* TaMo3S8 in Imm2: r²SCAN+D3(BJ)-ATM density of states within about 0.4 eV of the Fermi level 0.248 states/eV per atom
* indium in Immm: r2SCAN density of states within about 0.4 eV of the Fermi level 0.436 states/eV per atom
* ordered Zr<sub>0.5</sub>Ti<sub>1.5</sub>B in Cm: HISS density of states within about 0.4 eV of the Fermi level 0.462 states/eV per atom
* ordered MoReS<sub>0.5</sub>Se<sub>3.5</sub> in Cm, +0.8% uniaxial deformation along [001]: rev-vdW-DF2 density of states within about 0.4 eV of the Fermi level 0.191 states/eV per atom, energy relative to the unstrained cell 0.541 meV/atom, uniaxial stress, positive in tension 1.126 GPa
* Pt3NiSe8 in R-3m: r²SCAN+rVV10 density of states within about 0.4 eV of the Fermi level 0.204 states/eV per atom
* La4Li4SiGe3 in C2: HSE06 density of states within about 0.4 eV of the Fermi level 0.502 states/eV per atom
* Pd<sub>5</sub>Al intermetallic in Pmmn: OFR2 density of states within about 0.4 eV of the Fermi level 0.840 states/eV per atom
* Nb<sub>5</sub>In<sub>11</sub> intermetallic in P4mm: mBEEF density of states within about 0.4 eV of the Fermi level 0.470 states/eV per atom
* Hf6CN5 in C2/m, -1.6% uniaxial strain along [010]: PBEsol density of states within about 0.4 eV of the Fermi level 0.261 states/eV per atom, energy relative to the unstrained cell 3.786 meV/atom, uniaxial stress, positive in tension -6.646 GPa
* CrRhNi<sub>2</sub> intermetallic in F222, under biaxial strain of +2.4% in the (001) plane, other dimensions fixed: r2SCAN density of states within about 0.4 eV of the Fermi level 1.175 states/eV per atom, spin polarisation near the Fermi level -21.53 %, largest spin moment on one atom 2.993 μB, mean in-plane stress, positive in tension 8.637 GPa
* Ga<sub>7</sub>N<sub>5</sub>P<sub>2</sub> in I-4m2, -2% uniaxial deformation along [001]: PBEsol density of states within about 0.4 eV of the Fermi level 0.074 states/eV per atom, energy relative to the unstrained cell 1.880 meV/atom, uniaxial stress, positive in tension -2.269 GPa
* TaSn2Pt2S10 in C2/m, on the lattice of TaSn2Pt2Se10: LDA density of states within about 0.4 eV of the Fermi level 0.270 states/eV per atom